First-principles data

* SiTeS in I212121: PBE0-1/3 (remark: doubtful: it includes the strain energy of another functional's geometry) mixing energy relative to SiS2 and SiTe2 in the I-42d structure 38.97 meV atom⁻¹